{"compound": "α-quartz SiO2(10-10) with 7.6 vicinal silanols per nm²", "system": "etch step (*O)2Si(OH)2 + H2O(g) → (*O)Si(OH)3 + *OH (H2O breaking the Si-O back bond, with a neighbouring group of the surface as the proton's relay; once the site has reacted with 1 H2O), 1.31 nm² cell", "method": "r2SCAN+rVV10", "TS imag. freq. (lower limit) [cm-1]": 925}